Compound; Case; Functional; Remark; Density of states at the Fermi level in cation plane 7 [per eV per cation]; Density of states at the Fermi level in cation plane 8 [per eV per cation]
wurtzite AlN(0001) capacitor with short-circuited Pt(111) electrodes; 8 cation planes thick, fcc Pt strained to fit the film, abrupt single-domain model, with 1 N added for each outermost cation at its top interface, polarized away from the top interface, planes counted from the interface that the polarization points away from; r2SCAN+rVV10; "not checked against measurements; an electrode reconstructed"; 0.0039; 0.0084
wurtzite AlN(0001) thin film sandwiched between RhAl(110) electrodes under short-circuit conditions; 8 cation planes thick, CsCl-type RhAl strained to fit the film, abrupt single-domain model, polarized from bottom to top, with one N moved from the film's outermost layer into the electrode at the top interface, one per 83 Å², neutral cell, planes counted from the interface that the polarization points away from; r2SCAN+rVV10; "not checked against measurements; the electrode is strained by up to 6.4%"; 0.0044; 0.015